Simulation summary

1. CoFe8Pt3 (P2/m): PET-OMat-S (machine-learned potential) lowest zone-centre optic mode frequency (negative when imaginary) 33.08 cm^-1